First-principles data

When the magnesium lanthanum copper phosphide MgLaCuP2 (P3m1) (biaxially strained by -2.4% in the (11-20) plane, cell otherwise fixed) is calculated with DFT (PBEsol) (remark: without LO-TO splitting), the highest Γ-point phonon frequency is 404 cm^-1.
When the Mg-Sc-Ag compound MgSc3Ag2 (P4/mmm) is calculated with HSE06 hybrid DFT, the average DOS within approximately ±0.2 eV of the Fermi level is 0.591 states/eV per atom, the Hill-averaged shear modulus G_H is 34.59 GPa, the VRH-averaged elastic modulus E is 88.42 GPa, the elastic modulus C11 is 104.3 GPa, the elastic modulus C12 is 54.38 GPa and the elastic modulus C13 is 54.93 GPa.
We ran DFT (PBEsol) on the titanium copper silicide Ti3Cu4Si2 (P-62m) and found that its bulk modulus K is 163 GPa.
When ordered Hg0.5Mg0.5Se (P3m1) is calculated with PET-OMAD-S (machine-learned potential), the volume per atom is 27 A^3/atom.
When Ga3P2As (Imm2) is calculated with HSE06 hybrid DFT, the theoretical band-gap energy is 2.2 eV.
When the Mo-Ru-Ag-Al compound Mo5RuAgAl (Pmm2) is calculated with HSE06 hybrid DFT, the theoretical band-gap energy is 0.0 eV.
When the Ti-Mn-Co-Sn compound TiMnCoSn (F-43m) is calculated with DFT (PBEsol) (remark: without LO-TO splitting), the highest Γ-point phonon frequency is 267 cm^-1.
We ran r2SCAN+rVV10 on Zn6HgS6Se (R3m) and found that its theoretical band-gap energy is 1.3 eV.
When InGa4AlP6 (P3m1) is calculated with r2SCAN meta-GGA, the heat of formation is -0.5 eV per atom.
When the gold iron iodide AuFeI4 (I-4) is calculated with HSE06 hybrid DFT (remark: not the ground state), the maximum atom-resolved spin moment is 3.827 Bohr magnetons.
We ran DFT (PBEsol) on the Sr-Au compound Sr2Au (I4/mcm) and found that its elastic modulus C33 is 43.82 GPa, its elastic modulus C44 is 9.03 GPa, its Drude ħω_p (rms average over x, y and z) is 3.435 eV, its ħω_p,ab is 3.347 eV, its Drude plasma energy ħω_p along the c axis is 3.605 eV and its directionally averaged resistivity–mean free path product is 18.58 10⁻¹⁶ Ω m².
When Al2Tl2SSe3 (P3m1) (-1% biaxial strain in the (0001) plane) is calculated with WC, the volume per atom is 22 A^3/atom.